DFT results

r²SCAN+rVV10, quasi-harmonic to first order predicts that Zn₂SrSb₂ [P-3m1, trigonal] has a r²SCAN mean coefficient of linear thermal expansion (CLTE) between 300 and 1000 K of 14.1 ppm/K, a thermal pressure coefficient αK_T at 300 K calculated with r²SCAN of 2.03 MPa/K, a thermodynamic Gruneisen parameter γ_th at T = 300 K from the r2SCAN meta-GGA of 1.35 and a direction-averaged linear CTE at 300 K (r2SCAN+rVV10) of 13.74 ppm/K. r2SCAN gives the (111) surface plane of Al₇Cu₂Ru [P4/mnc, tetragonal] a work function φ of 4.37 eV. r²SCAN, for the best-conducting or the mean polarisation gives BaZnGa [P-6m2] a lowest plasmon energy for the most conductive or the average polarisation of 9.62 eV. r²SCAN's bands fitted to HSE06's (with spin-orbit coupling) gives HgCu₂SiSe₂S₂ [C2, monoclinic] a band-gap energy of the bands employed, from HSE06 with spin-orbit coupling (SOC) of 1.19 eV.